First-principles data

## La2Ni2Te5 (space group P63/mmc)
r2SCAN+rVV10 results
volume: 27.9 Å³ per atom

## Co4Rh (space group I4/m)
r2SCAN results
volume: 11.7 Å³ per atom

## BiGa5P4 (space group P3m1)
r2SCAN+rVV10 results
volume: 21.5 Å³ per atom

## Sc5Ge2 (space group P4/mmm)
r2SCAN results
volume: 21.7 Å³ per atom

## Ba2NiRuTe6 (space group P21/c)
r2SCAN results
volume: 31.6 Å³ per atom

## Au3Bi2Cs3 (space group Cmce)
r2SCAN results
volume: 41.6 Å³ per atom

## GaNbO3 (space group P-1)
r2SCAN results
volume: 10.8 Å³ per atom

## Al3Pt2V (space group P-3m1)
r2SCAN results
volume: 15.5 Å³ per atom

## C2STi5 (space group Pmmn)
r2SCAN results
volume: 13.6 Å³ per atom

## Ag2CuTe4V (space group P-42m)
r2SCAN+rVV10 results
volume: 29.1 Å³ per atom

## FrFe2Cl7 (space group Pnma)
r2SCAN+U results
volume: 29.1 Å³ per atom

## Ag2PtMoTe6 (space group P-1)
r2SCAN+rVV10 results
volume: 27.1 Å³ per atom